Calculated properties

When TlO(OH) [R3m] is calculated with HSE06, the computed band gap is 1.8 eV.